Fe3GaAl2 [P4/mmm]
functional: LDA
remark: doubtful: it includes the strain energy of another functional's geometry
E_f: -0.26 eV per atom

MgY2SiO6 [I4/m]
functional: WC
remark: doubtful: it includes the strain energy of another functional's geometry
E_f: -3.31 eV per atom

Ni2PdSn [Cmcm]
functional: LDA
remark: doubtful: it includes the strain energy of another functional's geometry
E_f: -0.29 eV per atom

Pt7Ni [Fm-3m]
functional: HSE06
E_f: -0.11 eV per atom

CdNSe2S [P-1]
functional: r2SCAN
remark: doubtful: it includes the strain energy of another functional's geometry
E_f: 0.19 eV per atom

AlClI2 [P1]
functional: LDA
remark: doubtful: it includes the strain energy of another functional's geometry
E_f: -1.25 eV per atom

CaMg6Sc [P-6m2]
functional: PBEsol
E_f: -0.03 eV per atom

Ba2ZnAl7 [P-4m2]
functional: OFR2
E_f: -0.29 eV per atom

In3Al2NAs4 [R3m]
functional: PET-OMAD-S (machine-learned potential)
E_f: -0.20 eV per atom

Pb3SnSe4 [P4/mmm]
functional: r2SCAN
E_f: -0.61 eV per atom

MgZn2HgTe4 [Pm]
functional: PBEsol
E_f: -0.42 eV per atom

BaBiAsO6 [P312]
functional: PBEsol
E_f: -1.65 eV per atom

stannite CZGS [I-42m]
functional: HSE06
E_f: -0.59 eV per atom

Ir2CoNi [I-4m2]
functional: PET-OMat-S (machine-learned potential)
E_f: -0.01 eV per atom

Sr2Mg2SiGe [P4mm]
functional: WC
E_f: -0.51 eV per atom

MgMn3SeSTe2 [Pm]
functional: r2SCAN
remark: not the ground state
E_f: -0.88 eV per atom

GaAl3Sb3As [Pmm2]
functional: r²SCAN+D4
E_f: -0.29 eV per atom

SrCaPb2TeS3 [Pm]
functional: r2SCAN
E_f: -1.43 eV per atom

VCr2 [I4/mmm]
functional: RPA@PBEsol
remark: doubtful: it includes the strain energy of another functional's geometry
E_f: -0.06 eV per atom

Co3Cu [P4/mmm]
functional: SevenNet-l3i5 (machine-learned potential)
E_f: 0.05 eV per atom

MnCrAlB2 [C2/m]
functional: PBEsol
E_f: -0.53 eV per atom

WZn2Ag [P4/mmm]
functional: PET-MAD-S 1.6 (machine-learned potential)
E_f: 0.16 eV per atom

ReWSe3Te [P3m1]
functional: r²SCAN+D3(BJ)
E_f: -0.27 eV per atom

LiCdIrH6 [F-43m]
functional: PET-MAD-S 1.6 (machine-learned potential)
E_f: -0.26 eV per atom

IrWO5 [I4mm]
functional: PBEsol
E_f: -1.22 eV per atom

LaN2 [C2/c]
functional: HSE06
E_f: -0.81 eV per atom

IrPd3 [I4/mmm]
functional: HSE06
remark: doubtful: it includes the strain energy of another functional's geometry
E_f: 0.15 eV per atom

ZrSn2S6 [R-3]
functional: MACE-MPA-0+D3(BJ) (machine-learned potential)
E_f: -0.86 eV per atom

Ti4AlAg3 [I4/mmm]
functional: HSE06
E_f: 0.05 eV per atom

Ta4Pd3Pt3 [Cmmm]
functional: LDA
remark: doubtful: it includes the strain energy of another functional's geometry
E_f: -0.50 eV per atom

FeNi2Cu [P4/mmm]
functional: r²SCAN+rVV10
E_f: -0.02 eV per atom

Sr2MgAl [P4mm]
functional: HSE06
E_f: 0.01 eV per atom